{"compound": "pyrite-type SnO2", "space_group": "Pa-3", "system": "Ni substituting for Sn, 1 in 16", "method": "r2SCAN", "energy of substitution [eV]": 4.15}